1. tetragonal BAlP$_{2}$ (space group P$\bar{4}$m2): PBEsol+SOC theoretical bandgap 0.48 eV
2. tetragonal HfZrTi$_{2}$O$_{8}$ (space group P$\bar{4}$m2), (110) in-plane biaxial strain of -2.4%: GW (G0W0 from PBE) theoretical bandgap 3.85 eV
3. hexagonal PbCdTe$_{2}$ (space group P$\bar{6}$m2), P = 4.5 GPa: rev-vdW-DF2 theoretical bandgap 0.00 eV
4. monoclinic KNaH$_{2}$S$_{2}$ (space group Pm), (001) in-plane biaxial strain of -0.5%: HSE06@PBE theoretical bandgap 3.90 eV